DFT results

| compound | system | method | remark | E$_m$ (hop into adjacent W vacancy) [eV] | activation energy offset from tungsten self-diffusion by vacancy hopping (migration energy difference minus vacancy binding energy) [eV] |
|---|---|---|---|---|---|
| Pd substituting for W in amorphous Ru$_{46}$W$_{28}$N$_{26}$ | averaged over sites | r2SCAN | not checked against measurements; a learned potential made the glass; some hops end in hardly any well; only 2 sites gave a value; sites were chosen for an easy hop of the host's atom | 0.94 | -0.25 |